Calculated properties

[r²SCAN shifted to the HSE06 gap] AgCuF6 (R-3): refractive index at 589 nm (across c) = 2.49, refractive index at 589 nm (along c) = 2.61
[r²SCAN+rVV10 shifted to the HSE06 gap] chromium antimony triselenide (P2_1/m): refractive index at 589 nm (nearly perpendicular to the ab plane) = 3.69, refractive index at 589 nm (along b) = 3.96, refractive index at 589 nm (at 7° from a) = 4.16